Q: What does PBEsol on r2SCAN+rVV10 geometries give for a free-standing (111) slab of polar orthorhombic (Pca21) ZrO$_{2}$ with 5 cation layers (c-axis polarization, substitution of 2 Cl for one O on both sides of the slab (1 per side, cell area 46 Å²)) (remark: not checked against measurements; includes the effect of the field from its faces' net charge; it may have no barrier to the lower form; only metastable)?
A: The area-normalized excess energy ΔE/2A (average of both faces, relative to the crystal and free HCl and H$_{2}$O at 0 K) is 0.702 J/m^2, the formation energy relative to bulk monoclinic P21/c and gas-phase HCl and H$_{2}$O at 0 K is 252.8 meV per cation and the formation energy of the Cl-substituted slab from the clean slab and HCl with loss of H$_{2}$O, per O replaced by 2 Cl (negative if favourable) is -1.683 eV.

Q: What does r2SCAN on r2SCAN+rVV10 geometries give for a free-standing rhombohedral (R3) HfO$_{2}$(111) slab with 5 cation layers (indices referred to a 5.1 × 5.1 × 5.1 Å cell, clean surfaces, faces labeled by the as-cut polarization) (remark: not checked against measurements; the film left that phase as it relaxed, and what it became depends on the search)?
A: The surface excess energy per unit area relative to the parent crystal, averaged over both sides is 1.013 J/m^2, the relative energy ΔE referenced to monoclinic P21/c bulk is 482.3 meV per cation and the difference in vacuum energy level, positively poled face minus negatively poled face is -2.27 eV.

Q: What does PBEsol on r2SCAN+rVV10 geometries give for a free-standing (111) slab of polar orthorhombic (Pca21) Hf$_{0.5}$Zr$_{0.5}$O$_{2}$ with 5 cation layers (polar axis c, Hf and Zr in alternate planes, with 1 × (O²⁻ added on the positive face and O²⁻ taken off on the negative face) per 45 Å² cell) (remark: not checked against measurements; includes the effect of the field from its faces' net charge; it may have no barrier to the lower form; only metastable)?
A: The surface excess energy per unit area relative to the parent crystal, averaged over both sides is 1.556 J/m^2, the relative energy ΔE referenced to monoclinic P21/c bulk is 496.0 meV per cation and the per-pair energy of adding charges to the surfaces of the bare film (negative means energetically favourable) is 1.165 eV.